compound & symmetry & case & functional & valence band maximum below the vacuum level [eV] \\
\hline
(010)-oriented Tl3Cd2I7 surface & Pbam & 7.4 Å thick & PBEsol & 5.79 \\